DFT results

optB88-vdW gives SnHgS2 (C2) a hole mass (harmonic mean over directions) of 0.549 m_e.
DFT-PBEsol predicts that Co4Si (I4/m) (uniaxially strained by -0.5% along [001]) has a net moment of 0.82 μB per atom.
DD-r2SCANH predicts that SiO2 (P21/c) (under biaxial strain of -0.75% in the (100) plane) has a calculated band gap of 10.58 eV. Experiment gives unstrained SiO2 (amorphous) a band gap of 8.9 eV (approximate).
r2SCAN+SOC predicts that L12 VPd3 (uniaxially strained by +2.25% along [111]) (remark: not the ground state) has a density of states within about 0.2 eV of the Fermi level of 1.059 states/eV per atom, a largest spin moment on one atom of 1.624 μB and a largest orbital moment on one atom, in size of 0.024 μB.
DFT (r2SCAN) predicts that LiAlCl4 (I-4) (remark: doubtful: it relaxed to a cell whose proportions differ from the given one's by over 8%) has an energy of formation of -1.91 eV per atom.
GAM gives MoCo8 (I4/mmm) (remark: doubtful) a net moment of 1.23 μB per atom.
DFT (r2SCAN) gives Y2ZnAlC (P4/mmm) a density of states within about 0.2 eV of the Fermi level of 0.561 states/eV per atom.
hybrid DFT (HSE06) predicts that LiHfIrSi (F-43m) has a calculated band gap of 2.48 eV.
LAK predicts that Zr2Se (P63/mmc) has a density of states within about 0.2 eV of the Fermi level of 0.515 states/eV per atom.
MS1 gives Ba2SnO4 (Pbam) (remark: doubtful: it includes the strain energy of another functional's geometry) an energy of formation of -2.37 eV per atom.
hybrid DFT (HSE06) predicts that Ge5Si3 (Cm) (+2% biaxial strain in the (010) plane, other dimensions held) has a calculated band gap of 0.91 eV.
hybrid DFT (HSE06) predicts that Cd3TiRh4 (P4/mmm) (remark: without LO-TO splitting) has a top optical phonon of 239 cm⁻¹.
DFT (r2SCAN) gives SrCaO4 (C2) ((001) plane strained biaxially by +3%, remaining dimensions unchanged) a calculated band gap of 3.40 eV.
DFT-PBEsol gives Mg2TiSn (P4/mmm) a resistivity at 300 K of 18.0 μΩ cm.
DFT-PBEsol gives HfTaNb4N6 (P-6m2) an elastic constant C33 of 658.5 GPa, an elastic constant C44 of 191.1 GPa, a Poisson's ratio (Hill average) of 0.246, a longitudinal speed of sound in a polycrystal of 7.532 km/s, a transverse speed of sound in a polycrystal of 4.374 km/s and an elastic Debye temperature of 658.1 K.
hybrid DFT (HSE06) predicts that CuSc4AlTe8 (P-42m) has a volume of 35.7 Å³ per atom.